Computed values

rVV10 predicts that ordered In₀.₅Ga₀.₅As₀.₂₅P₀.₅Sb₀.₂₅ [P2, No. 3] (remark: doubtful: it includes the strain energy of another functional's geometry) has an energy of mixing from In2Ga2P3Sb and In2Ga2As3Sb in the Cmm2 structure of 3.429 meV/atom.